DFT results

Within transition-state theory on r2SCAN+rVV10, one CO molecule in SiO2 (amorphous) (remark: not checked against measurements; a learned potential made the glass; uncertain by an order of magnitude or more; a real film may be far more permeable) is found to have a log10 of the permeability in mol/(m s Pa) (dilute gas, 25 °C, median over 5 cells) of -28.1, a log10 of the permeability in mol/(m s Pa) (dilute gas, 200 °C, median over 5 cells) of -23.5, a log10 of the permeability in mol/(m s Pa) (dilute gas, 400 °C, median over 5 cells) of -21.1 and a log10 of the permeability in mol/(m s Pa) (dilute gas, 900 °C, median over 5 cells) of -18.5.

One Kr atom in amorphous SiBCN with 8% H (modelled as Si28B24N54C8H10) (at one cell's bottleneck, in a ring of 5 Si, 4 B, 1 C and 8 N atoms, centred 1.68 Å from the nearest atom of the undisturbed glass, closest contact Kr to H 1.94 Å) was studied in transition-state theory on r2SCAN+rVV10 (remark: not checked against measurements; the glass is a bond-switching model; uncertain by an order of magnitude or more; a real film may be far more permeable), where its log10 of the permeability in mol/(m s Pa) (that cell's, dilute gas, 200 °C) equals -26.2 and its log10 of the permeability in mol/(m s Pa) (that cell's, dilute gas, 400 °C) equals -22.7.

Within transition-state theory on PBE0-D3(BJ) on r2SCAN+rVV10 geometries, one Kr atom in OSG (SiCOH) with a Si-CH2-Si to Si-O-Si ratio of 1:3 (Si32C16O48H32 cell) (remark: not checked against measurements; the glass is a bond-switching model; may hold only below about 10^5 Pa; uncertain by an order of magnitude or more; a real film may be far more permeable) is found to have a log10 of the permeability in mol/(m s Pa) (dilute gas, 25 °C, median over 5 cells) of -29.9.

One Xe atom in organosilica glass (SiCOH) with Si:CH3 = 3:2 (model composition Si27C18O45H54) was studied in transition-state theory on PBE0-D3(BJ) on r2SCAN+rVV10 geometries (remark: not checked against measurements; the glass is a bond-switching model; uncertain by an order of magnitude or more; a real film may be far more permeable; in some cells the top is approximate, as no saddle converged, or one of the path's saddles is unconfirmed, so the barrier may be too low, or a lower path may be missing), where its log10 of the permeability in mol/(m s Pa) (dilute gas, 25 °C, median over 5 cells) equals -20.9, its log10 of the permeability in mol/(m s Pa) (dilute gas, 200 °C, median over 5 cells) equals -18.4 and its log10 of the permeability in mol/(m s Pa) (dilute gas, 400 °C, median over 5 cells) equals -17.1.

Within transition-state theory on r2SCAN+rVV10, one NO molecule in SiCO glass without hydrogen (carbon content 9 at.%, represented by Si42C10O64) (diffusion bottleneck of a single cell, in an Si9O9 ring, centered 2.42 Å from the closest atom of the guest-free glass, closest contact d(N–O) = 2.52 Å) (remark: not checked against measurements; the glass is a bond-switching model; the search can miss sites where the gas takes an electron or reacts; uncertain by an order of magnitude or more; a real film may be far more permeable) is found to have a log10 of the permeability in mol/(m s Pa) (that cell's, dilute gas, 25 °C) of -17.4, a log10 of the permeability in mol/(m s Pa) (that cell's, dilute gas, 200 °C) of -16.6, a log10 of the permeability in mol/(m s Pa) (that cell's, dilute gas, 400 °C) of -16.1 and a log10 of the permeability in mol/(m s Pa) (that cell's, dilute gas, 900 °C) of -15.5.

Within transition-state theory on r2SCAN on r2SCAN+rVV10 geometries, one Xe atom in non-crystalline SiOCN with 11 atom % H (represented by Si40O40N18C10H14) (remark: not checked against measurements; the glass is a bond-switching model; uncertain by an order of magnitude or more; a real film may be far more permeable) is found to have a log10 of the permeability in mol/(m s Pa) (dilute gas, 200 °C, median over 5 cells) of -44.4 and a log10 of the permeability in mol/(m s Pa) (dilute gas, 400 °C, median over 5 cells) of -35.6.

One Kr atom in Si36O75H6 model of amorphous SiO2 with a 1:6 OH-to-Si ratio was studied in transition-state theory on r2SCAN on r2SCAN+rVV10 geometries (remark: not checked against measurements; the glass is a bond-switching model; may hold only below about 10^5 Pa; uncertain by an order of magnitude or more; a real film may be far more permeable), where its log10 of the permeability in mol/(m s Pa) (dilute gas, 25 °C, median over 5 cells) equals -42.2.

Within transition-state theory on rev-vdW-DF2 on r2SCAN+rVV10 geometries, one H2 molecule in hydrogenated amorphous SiCN with 39 atomic percent hydrogen (simulated as Si36N22C28H54) (remark: not checked against measurements; the glass is a bond-switching model; uncertain by an order of magnitude or more; a real film may be far more permeable; in some cells what the saddle joins is unconfirmed, or the top is approximate, as no saddle converged) is found to have a log10 of the permeability in mol/(m s Pa) (dilute gas, 25 °C, median over 5 cells) of -16.5, a log10 of the permeability in mol/(m s Pa) (dilute gas, 200 °C, median over 5 cells) of -15.1 and a log10 of the permeability in mol/(m s Pa) (dilute gas, 400 °C, median over 5 cells) of -14.3.

Within transition-state theory on rev-vdW-DF2 on r2SCAN+rVV10 geometries, one Xe atom in BPSG oxide with atomic ratios B/Si = 3/14 and P/Si = 2/14 (simulation cell Si28B6P4O75) (remark: not checked against measurements; the glass is a bond-switching model; uncertain by an order of magnitude or more; a real film may be far more permeable; in some cells a lower path may be missing, or counted from a lower form of the glass) is found to have a log10 of the permeability in mol/(m s Pa) (dilute gas, 25 °C, median over 5 cells) of -54.2, a log10 of the permeability in mol/(m s Pa) (dilute gas, 200 °C, median over 5 cells) of -39.5, a log10 of the permeability in mol/(m s Pa) (dilute gas, 400 °C, median over 5 cells) of -32.1 and a log10 of the permeability in mol/(m s Pa) (dilute gas, 900 °C, median over 5 cells) of -24.5.

Within transition-state theory on r2SCAN+rVV10, one Cl2 molecule in phosphosilicate glass with one P to eight Si (modelled as Si32P4O74) (at one cell's bottleneck, in a ring of 9 Si, 1 P and 10 O atoms, centred 1.9 Å from the nearest atom of the undisturbed glass, closest contact Cl to O 2.76 Å) (remark: not checked against measurements; the glass is a bond-switching model; uncertain by an order of magnitude or more; a real film may be far more permeable) is found to have a log10 of the permeability in mol/(m s Pa) (that cell's, dilute gas, 25 °C) of -41.9, a log10 of the permeability in mol/(m s Pa) (that cell's, dilute gas, 200 °C) of -32.5, a log10 of the permeability in mol/(m s Pa) (that cell's, dilute gas, 400 °C) of -27.7 and a log10 of the permeability in mol/(m s Pa) (that cell's, dilute gas, 900 °C) of -22.7.

One N2 molecule in hydrogenated amorphous silicon nitride (a-SiN:H, 20 at.% H, Si44N62H26 supercell) (at the bottleneck of one simulation cell, in a ring of 6 Si and 6 N, centered 1.52 Å from the nearest atom of the unperturbed glass, shortest contact N–H 2.03 Å) was studied in transition-state theory on r2SCAN+rVV10 (remark: not checked against measurements; the glass is a bond-switching model; for the intact gas, which may also react with the glass; uncertain by an order of magnitude or more; a real film may be far more permeable), where its log10 of the permeability in mol/(m s Pa) (that cell's, dilute gas, 25 °C) equals -71.3, its log10 of the permeability in mol/(m s Pa) (that cell's, dilute gas, 200 °C) equals -50.7 and its log10 of the permeability in mol/(m s Pa) (that cell's, dilute gas, 400 °C) equals -40.2.